Computed values

formula  space group  functional  atomic volume [Å³ per atom]
Co2Ni3  I4/mmm  SevenNet-l3i5 (machine-learned potential)  10.7
Nb4MoGe3  I4/mcm  r2SCAN meta-GGA  16.3
orthorhombic Rb2PdSSe  Imm2  r²SCAN+rVV10  27.3
rhombohedral Pd3Au3Ag3In4Sn2  R3  r2SCAN meta-GGA  20.1
ZrTi3Ta4Ge4  Amm2  SOGGA11  18.2
tetragonal WSiO4  I41md  SOGGA  9.4
monoclinic MgZnGa4Se6Te2  C2  HSE06 hybrid DFT  26.6
monoclinic ScInAl2N4  C2/m  r²SCAN+rVV10  10.1